Q: What does r2SCAN give for Ca5Pt2Sn5 in C2/m?
A: The unscreened plasma energy of free electrons is 3.43 eV, the least unscreened plasma energy over polarisations is 3.01 eV, the lowest plasmon is 12.81 eV, the sunlight absorbed by an opaque piece is 46 %, the daylight through a 10 nm film is 34 % and the width of hyperbolic range is 0.00 eV.